Q: What does DFT-PBEsol give for Cr3Si-type Mo3Al (+2% uniaxial strain along [111])?
A: The V/N is 15.0 Å^3/atom.

Q: What does DFT (r2SCAN) give for InAl7As7P (space group Cm) (at 6 GPa) (remark: doubtful)?
A: The me* is 0.32 m_e.

Q: What does DFT-PBEsol give for hexagonal Mn3Ga (space group P6_3/mmc, No. 194) (at 4 GPa) (remark: not the ground state)?
A: The relative change in volume ΔV/V0 is -1.809 %.

Q: What does r²SCAN+rVV10+SOC give for trigonal VHf2Se6 (space group P-31m, No. 162)?
A: The magnetic moment is 0.13 Bohr magnetons per atom.

Q: What does GFN1-xTB (tight binding) give for orthorhombic Ag9Li (space group Pmmm, No. 47)?
A: The lowest zone-center optical phonon frequency (negative if imaginary) is 23.35 cm⁻¹.

Task: estimate the SevenNet-0 (machine-learned potential) result for NbW3Se7Te (space group P3m1) (remark: doubtful: it includes the strain energy of another functional's geometry).
Answer: heat of formation -0.61 eV per atom

Q: What does MACE-MPA-0 (machine-learned potential) give for tetragonal ZrPtGe2 (space group P4/nmm, No. 129)?
A: The heat of formation is -0.65 eV per atom.

Task: estimate the DFT (r2SCAN) result for tetragonal CoPtPd2 (space group I-4m2, No. 119).
Answer: magnetic moment 0.76 Bohr magnetons per atom